First-principles data

## monoclinic ZrO2 (space group P21/c), Au on Zr's site, net spin 0 μB at charge -1 and 1 μB at charge -2
r2SCAN results
remark: such energies were too low in their lab check
vertical emission energy if radiative (electron capture at charge -1): 0.35 eV
vertical photoionization energy (electron release from charge -2): 2.66 eV

## a single Hf adatom at a close-packed step of Cu(100)
transition-state theory on PBEsol with r2SCAN+rVV10's prefactor results
remark: the same calculation in r2SCAN+rVV10 missed its lab check on barriers; the adatom is metastable, as it's lower once it enters or rearranges the surface
rate per path of hopping along the step's foot (25 °C): 2.2e+06 s⁻¹
rate per path of hopping along the step's foot (100 °C): 3.5e+07 s⁻¹
rate per path of hopping along the step's foot (250 °C): 7.9e+08 s⁻¹
rate per path of hopping along the step's foot (400 °C): 4.5e+09 s⁻¹

## Zn on In's site with added H near the interface of amorphous Al2O3 on bixbyite In2O3(001), 3.9 Å into the bixbyite In2O3 from interface 1
TASK results
remark: one site in one model; one charge is only metastable; involves a charge at which the stack's own anions bond to each other; its depth differs with its charge; the same calculation in HSE06 missed its lab check
transition level above valence band of bixbyite In2O3 (+2/0): -0.42 eV

## Si(100)(2×1) with two H atoms per dimer (one on each Si), etch step H2O2(g) → H2O (near the surface, with no covalent bond to it) + O (on the site's neighbour Si and the site's own Si), with the surface's Si-Si (the named bond) parted (the first reaction of H2O2 near the Si-Si back bond of (*Si)2(*SiH)Si(OH)), 1.18 nm² slab model
r2SCAN+rVV10 results
remark: not checked against measurements
adsorption energy before reaction (negative if bound): -0.52 eV
reaction energy (from the separated reactants to the product): -5.40 eV

## zirconium silicide (ZrSi2) (space group Cmcm, #63), Co diffusion by exchange with a vacancy, on Si's site, paired with a Si vacancy, axes c < a < b
RPBE on r2SCAN geometries results
remark: not checked against measurements; activation energies built on it missed their lab check
migration barrier (along [001]): 1.96 eV
upper bound on the migration barrier (within the (010) plane): 2.15 eV
upper bound on the migration barrier (in all three dimensions): 2.26 eV
top of the highest hop in which the guest moves (above the lowest guest-vacancy pair): 1.96 eV

## clean TiN(100), Al atom (bonded to H and 2 C, and to N of the surface) of intact adsorbed AlHMe2, areal coverage of 0.86 per square nanometer
PBEsol ΔSCF on r2SCAN+rVV10 geometries results
remark: not checked against measurements
core-level Al 2p3/2 binding-energy shift (relative to Al bonded to H and 2 C in gaseous AlHMe2, after adding the adsorbate-free surface's work function): -3.44 eV

## splitting of RuCl2(CO)3* into RuCl2(CO)2* and CO* on the (0001) face of ruthenium with preadsorbed silicon at 11.8 × 10¹⁴ cm⁻², lateral cell area: 1.02 nm²
r2SCAN+rVV10//rev-vdW-DF2 results
remark: the same calculation in rev-vdW-DF2 missed its lab check on clean surfaces' barriers; the surface itself rearranges; an adsorbed state may be short-lived; it may split as it lands; the layer has a lower arrangement that the search missed; the barrier may be too high, as the path starts above the reactants' lowest state; the layer rearranges into a lower form than its reference
activation barrier from the adsorbed reactant: 1.15 eV

## zinc blende GaN doped with 16.7% Sb on the cation sites, relaxed lattice parameters and positions (zero stress), one Ga40Sb8N48 SQS, no configurational averaging
r2SCAN+rVV10 results
remark: not checked against measurements
lattice constant a: 4.599 Å

## gaseous BH2(NH3), name: amminedihydridoboron
binary-encounter-Bethe (BEB) theory on G0W0 levels//ωB97X-D3(BJ) results
remark: not checked against measurements
total electron-impact ionization cross section at 8 eV: 0.557 Å²
total electron-impact ionization cross section at 10 eV: 1.07 Å²
total electron-impact ionization cross section at 12 eV: 1.53 Å²
total electron-impact ionization cross section at 15 eV: 2.45 Å²
total electron-impact ionization cross section at 20 eV: 3.77 Å²
total electron-impact ionization cross section at 30 eV: 5.67 Å²

## GaAs (110) face with all top gallium sites singly occupied by OH and all top arsenic sites singly occupied by hydrogen, surface O atom (bonded to Ga, and to Al of the adsorbate; 0.1 Å below the adsorbate-free surface's top heavy atom) beside the adsorbed product of the step O-H* + AlMe3 → O-AlMe2* + CH4, areal coverage of 0.74 per square nanometer
r2SCAN on r2SCAN+rVV10 geometries results
remark: the surface is metastable, as it has a lower form; the product may have lower forms
Bader charge of O (ground state): -1.41 e
Bader charge of O (with the core hole, counting its charge): -0.84 e

## amorphous In-Zn oxide (In:Zn = 2:1), metal with a share of the trapped electrons at an O vacancy holding one H (charge -1; with two electrons trapped on metals)
HSE06 ΔSCF on r2SCAN geometries results
remark: not checked against measurements; a learned potential made the glass; without the cell's charged background, about 0.2 eV higher per unit of positive charge; most sites may ionize in a larger cell; some sites aren't minima in HSE06; some sites include a lasting rearrangement of the glass; most sites are probably less stable than at charge +1
core-level In 3d binding-energy shift (relative to its element's mean in the defect-free film, mean over 32 sites where that is In): -0.35 eV
core-level In 3d binding-energy shift (relative to its element's mean in the defect-free film, lowest of 32 sites where that is In): -0.81 eV
core-level In 3d binding-energy shift (relative to its element's mean in the defect-free film, highest of 32 sites where that is In): 0.16 eV
core-level In 3d binding-energy shift (relative to its element's mean in the defect-free film, mean over the 5 sites where it's bonded to 3 O): -0.41 eV
core-level In 3d binding-energy shift (relative to its element's mean in the defect-free film, mean over the 8 sites where it's bonded to 3 O and 1 H): -0.21 eV
core-level In 3d binding-energy shift (relative to its element's mean in the defect-free film, mean over the 16 sites where it's bonded to 4 O): -0.34 eV

## indium aluminum nitride (InAl7N8) (space group Cm, #8), Li atom occupying an Al lattice site, ordered compound, not a random alloy, Wyckoff site 2a, 4 × N at d_avg = 1.91 Å
DD-RSH-CAM results
transition level above valence band (+4/+3): 0.71 eV
transition level below conduction band (+4/+3): 4.50 eV
transition level above valence band (+3/+1): 0.74 eV
transition level below conduction band (+3/+1): 4.48 eV
transition level above valence band (+1/0): 0.81 eV
transition level below conduction band (+1/0): 4.40 eV

## hexagonal La2O3 (space group P-3m1, #164), complex of a N atom occupying an O lattice site and a Ge atom occupying a La lattice site, charge +3, spin 1/2, on the O site with 4 La at a mean 2.39 Å, about C1 symmetry, nucleus: La with 7 O at 2.30 to 2.82 Å, 3.64 Å from the atom with the most spin
HSE06 results
remark: the isotropic part lacks core polarization
principal ¹³⁹La hyperfine value (smallest in size): 3.43 MHz
principal ¹³⁹La hyperfine value (middle in size): 3.54 MHz
principal ¹³⁹La hyperfine value (largest in size): 14.7 MHz

## pristine NiSi(010) in the Pnma setting with b as the smallest lattice parameter, surface Si atom (bonded to 4 Ni and Si, and to Al of the adsorbate; 0.1 Å above the adsorbate-free surface's top heavy atom) beside intact adsorbed AlHMe2, areal coverage of 0.89 per square nanometer
r2SCAN ΔSCF on r2SCAN+rVV10 geometries results
remark: its lab check passed, but had no case like this; the thin slab distorts; the surface is metastable, as it has a lower form; partly dissociated, with a bond stretched by over 18%; at best metastable, as a reacted form is lower
core-level Si 2p3/2 binding energy (from the Fermi level, calibrated to one measured line): 98.71 eV
core-level Si 2p3/2 binding-energy shift (relative to the substrate's own line): -0.85 eV
initial-state part of the Si 2p3/2 shift (relative to the substrate's own line): -0.74 eV
final-state (screening) part of the Si 2p3/2 shift (relative to the substrate's own line): -0.11 eV

## sinoite (Si2N2O), vanadium atom occupying a Si lattice site, charge -2, spin 3/2, about C1 symmetry, nucleus: Si with 1 O at 1.63 Å and 3 N at 1.63 to 1.75 Å, 3.06 Å from the atom with the most spin
HSE06 results
remark: the isotropic part lacks core polarization
isotropic ²⁹Si hyperfine coupling a: -8.89 MHz
axial ²⁹Si hyperfine coupling b (A∥ = a + 2b): 0.48 MHz

## amorphous In-Ga oxide (In:Ga = 3:1), In atom (bonded to 5 O at 2.06 to 2.23 Å), defect-free, quenched sample 6
HSE06 on r2SCAN geometries results
remark: such values missed their lab check, which had only other elements; a learned potential made the glass
quadrupole coupling C_Q of ¹¹⁵In: -259 MHz

## clean Ta(110), etch step CF4(g) → CF (on 3 Ta) + 3 F (each on 3 Ta) (CF4 breaking its C-F bond), A = 1.23 nm² per surface cell
rev-vdW-DF2//r2SCAN+rVV10 results
remark: not checked against measurements
adsorption energy before reaction (negative if bound): -0.11 eV
reaction energy (from the separated reactants to the product): -6.80 eV

## W (space group Im-3m, #229), step running along [01-1] that results from misorientation towards (111) on the (211) surface, W atom coordinated by 13 atoms within 3.28 Å, non-reconstructed (533) vicinal with single-height steps separating terraces of width 14.6 Å
PBEsol results
outward displacement from the bulk site (normal to the vicinal surface): 0.13 Å
mean change in its bond lengths from the bulk: -0.5 %
centre of its occupied d states (relative to the Fermi level): -2.81 eV

## (001) SnF4, reaction Sn(OH)4* → Sn vacancy + Sn(OH)4(g) at a top Sn atom (originally bonded to 6 F), A = 1.65 nm² per surface cell
r2SCAN+rVV10 results
remark: not checked against measurements; a state is an ion pair, not a neutral adsorbed molecule
desorption energy of the etch product: 5.77 eV

## Ge-Ge bond oxidation of Ge(GeH3)2(OH)-GeH3 (germanium cluster model) by H2O2 with NH3 in aqueous solution, stepwise oxidation by 1 molar preassociated etchant with 3 added explicit waters
r2SCAN-D4/SMD//B3LYP-D4 results
remark: this method missed its lab check
Gibbs energy of the reactant complex relative to the separated reactants (25 °C): 15.7 kJ/mol
Gibbs energy of the intermediate relative to the separated reactants (adduct, 25 °C): 35.3 kJ/mol
Gibbs energy of the second transition state relative to the separated reactants (Ge-O forms, Ge-Ge breaks, O-O breaks and H transfer, 25 °C): 65.5 kJ/mol
Gibbs energy of the product complex relative to the separated reactants (25 °C): -340.3 kJ/mol

## gallium aluminum phosphide (GaAl3P4) (space group P-43m, #215), F atom occupying a P lattice site, ordered phase of the alloy
r2SCAN results
distance from the F atom to its nearest neighbour, Al (charge 0): 1.86 Å
displacement of the F atom from the lattice site (charge 0): 1.23 Å

## Al2SbAs (space group P-4m2, #115), interstitial H atom, ordered phase of the alloy
HSE06 results
remark: a lower state may be missing; spin-orbit coupling matters here, and is left out
transition level above valence band (+1/-1): 0.60 eV
transition level below conduction band (+1/-1): 0.75 eV

## the reaction cyclo[C(CHCH2)CHCHCHCH]* → cyclo[C(CCH2)CHCHCHCH]* + H* on Ni-terminated δ-Ni2Si(100) (axes b < a < c) precovered with 15.3 Si per nm², 1.05 nm² cell
harmonic transition-state theory on rev-vdW-DF2 results
remark: this method missed its lab check on clean surfaces' barriers; the surface itself rearranges; the barrier may be too high, as the path starts above the reactants' lowest state
log10 of the backward rate constant in s⁻¹ (300 °C, per site at unit coverages): 2.2

## indium gallium oxide (amorphous, 1 In per 2 Ga), Ga atom (bonded to 5 O; 3.82 Å from the defect) at interstitial H (charge +1; as a hydroxyl; nearest metals Ga at 2.5 Å, Ga at 2.7 Å, Ga at 2.7 Å, In at 2.7 Å and Ga at 3.3 Å)
LAK on r2SCAN geometries results
remark: such values missed their lab check; a learned potential made the glass
quadrupole coupling C_Q of ⁷¹Ga: -18.1 MHz

## tungsten substituting for zinc together with added hydrogen near the amorphous HfO2/amorphous InGaZn4O7 interface, at a depth of 0.3 Å in amorphous HfO2 from interface 1
HSE06 results
remark: one site in one model; includes a wider rearrangement of the stack; the passivant doesn't stay bonded at the defect; not checked against measurements
passivation reaction energy (negative if exothermic) exchanging atoms with H2 molecules (Fermi level at mid-gap of amorphous InGaZn4O7): -1.34 eV

## interstitial O near the interface of Al2SiO5 on GaN(0001), 0.0 Å into the amorphous Al2SiO5 from interface 2, the N face, (000-1), of GaN against Al2SiO5, bonded to 1 Al + 3 Ga at charge +2, bonded to 1 Ga + 2 Si at charge -2
HISS results
remark: one site in one model; a metastable level in HSE06; the same calculation in HSE06 missed its lab check
transition level above valence band of GaN (0/-1): 3.33 eV
transition level above valence band of GaN (-1/-2): 2.64 eV

## CH3CH(CH3)OH on the (110) surface of molybdenum precovered with 5.3 bromine atoms per nm², lateral cell area: 1.12 nm²
optB88-vdW//rev-vdW-DF2 results
remark: the same calculation in rev-vdW-DF2 missed its lab check on clean surfaces; the layer rearranges into a higher form than its reference, and a lower one may exist
adsorption energy (negative if bound): -0.89 eV
change in adsorption energy from the clean surface (positive if weaker): 0.19 eV

## a-TiSi2O6, one H2O molecule, most favorable site in one cell, center to nearest glass atom 2.28 Å before insertion, shortest contact after insertion 1.63 Å for H–O
r2SCAN+rVV10 results
remark: not checked against measurements; a learned potential made the glass; bonds of the glass change
solution energy (from the free gas, negative if bound): -1.43 eV
zero-point correction to the solution energy: 0.13 eV

## a-InGaZnO (In:Ga:Zn = 2:3:1), O atom (neighbours In at 2.05 Å (which has 5 O), In at 2.16 Å (5 O), In at 2.17 Å (6 O)), quenched structure 8, no defects, broadening of 1 eV, energy axis shifted so the ZnO peak matches experiment
LAK with a full core hole on r2SCAN geometries results
remark: not checked against measurements; a learned potential made the glass
peak cross-section of the O K-edge absorption (1st of 3 peaks): 0.98 Mb
peak cross-section of the O K-edge absorption (2nd of 3 peaks): 0.80 Mb
peak cross-section of the O K-edge absorption (3rd of 3 peaks): 0.83 Mb

## Gd substituting for Hf at the 180° domain wall on (110) in ferroelectric orthorhombic (Pca2_1) Hf0.5Zr0.5O2, tetragonal-reversed, polar-in-register wall, cations layered in alternating planes along c, charge -1, position (0, 0, 0) of the non-polar parent unit cell, one defect every 74 Å² of wall
r2SCAN on r2SCAN+rVV10 geometries results
remark: not checked against measurements; uncorrected for its images' field, which can attract the wall
binding energy to the wall (positive if they attract): 0.052 eV
size of its energy difference between the two domains: 0.000 eV

## second transition structure along the aqueous reaction pathway for water-induced Si–O scission in SiO2 modeled as a Si(OH)2F-OSiH3 cluster, 6 further explicit waters, in pure water, associative path; at this point: H transfer
ωB97M-V/SMD//B3LYP-D4 results
Si-O Wiberg bond order (bond to the leaving group): 0.69
intrinsic atomic orbital charge on the central Si: 1.92 e
intrinsic atomic orbital charge on the leaving O: -1.02 e

## tantalum nitride (Ta4N5) (space group I4/m, #87), Re in solid solution, rich limits from the elemental reference phases or the onset of spontaneous vacancy formation, neglecting secondary compound phases
PBEsol on r2SCAN geometries results
remark: not checked against measurements; this route is in doubt
equilibrium activation energy of diffusion as an interstitial, from its most stable site (Ta-rich): 5.13 eV
equilibrium activation energy of diffusion as an interstitial, from its most stable site (N-rich): 7.87 eV